Computed values

When TiSi3O8 [R3m] is calculated with DFT-PBE, the formation energy from the elements is -2.70 eV atom⁻¹.